Task: estimate the r²SCAN+rVV10 result for R-3m Bi3Se4(0001) on R3m MoS2(0001) (remark: this method failed a lab check: work of separation).
Answer: work of separation W_sep 0.27 J/m2

Q: What does r2SCAN give for ScNiGa2 deposited on CdSe (0001)?
A: The interfacial energy σ is -0.10 J/m2.

Task: estimate the r²SCAN+rVV10 result for P6222 CrSi2(10-10) on F-43m LuNiSb(110).
Answer: shortest interatomic distance across the interface 2.28 Å

Task: estimate the r²SCAN+rVV10 result for the W (111)/1L-SnSe junction (remark: the sheet didn't stay whole).
Answer: unrelaxed work of adhesion 4.013 J/m2, vertical distance between the monolayer and the surface 1.707 Å, contact work function 4.227 eV and vacuum level with the sheet relative to that without it 0.294 eV

Q: What does r2SCAN give for Ti3Sb on diamond(111)?
A: The interfacial energy σ is 2.61 J/m2.

Task: estimate the r²SCAN with HSE06 band edges result for ScRh3 deposited on O-terminated diamond (100) (remark: this method failed its lab check).
Answer: Schottky barrier to the conduction band 3.29 eV and Schottky barrier to the valence band 2.01 eV

Q: What does r2SCAN give for HfGa3 on Si(111)?
A: The interfacial energy σ is 1.01 J/m2.

Q: What does r²SCAN+rVV10 with dielectric-dependent hybrid r²SCAN band edges give for I-42d CdGeAs2(110) on I-42d MgSiAs2(110) (remark: this method missed its lab check)?
A: The valence band offset Ev(CdGeAs2) − Ev(MgSiAs2) is 0.66 eV and the conduction band offset Ec(CdGeAs2) − Ec(MgSiAs2) is -0.86 eV.

Task: estimate the r2SCAN result for crystalline IrTa on amorphous Al2O3 with 4.5 O/nm² between them (remark: a learned potential made the glass; this method failed its lab check).
Answer: Φm,eff 4.957 eV

Q: What does r²SCAN+rVV10 give for SrHfO3 (010) [Pnma] on WN (10-12) [P-6m2] (remark: an idealized interface; this method failed its lab check)?
A: The relaxed-ion interfacial 1/C is -0.8 m²/F and the extra SiO₂-equivalent thickness with electronic and lattice screening is -0.3 Å.

Task: estimate the r2SCAN result for an Y3Ta gate on HfO2 (remark: a learned potential made the glass; this method failed a lab check: effective work function on HfO₂).
Answer: Φm,eff 3.410 eV

Q: What does HSE06 with spin–orbit coupling give for the Hg0.5625Zn0.4375S0.6875Te0.3125/Hg0.375Zn0.125Cd0.5S0.5Se0.5 interface grown on InP(001)?
A: The conduction band offset Ec(Hg0.375Zn0.125Cd0.5S0.5Se0.5) − Ec(Hg0.5625Zn0.4375S0.6875Te0.3125) is -0.122 eV, the valence band offset Ev(Hg0.5625Zn0.4375S0.6875Te0.3125) − Ev(Hg0.375Zn0.125Cd0.5S0.5Se0.5) is 0.396 eV, the computed band gap Eg of Hg0.5625Zn0.4375S0.6875Te0.3125 is 0.798 eV and the computed band gap Eg of Hg0.375Zn0.125Cd0.5S0.5Se0.5 is 1.072 eV.